Formula	Case	Theory	Remark	Result
gaseous CuCp(SMe2)	name: (cyclopentadienyl)(dimethyl sulfide)copper	binary-encounter-Bethe (BEB) theory on G0W0 levels//ωB97X-D3(BJ)	not checked against measurements	total electron ionization cross section at 8 eV 0.307 Å²; total electron ionization cross section at 10 eV 1.13 Å²; total electron ionization cross section at 12 eV 2.17 Å²; total electron ionization cross section at 15 eV 4.66 Å²; total electron ionization cross section at 20 eV 9.77 Å²; total electron ionization cross section at 30 eV 17.6 Å²
metathesis reaction RuH$_2$F$_3$ + SiH$_4$ → RuH$_3$F$_2$ + SiH$_3$F in the gas phase	-	ωB97X-D3(BJ)	-	r(Si-H) for the reacting bond of reactant 2 1.48 angstrom; Mayer bond order (MBO) of the reactive Si–H bond in the second reactant 0.96; Hirshfeld charge on Si in the second reactant 0.29 e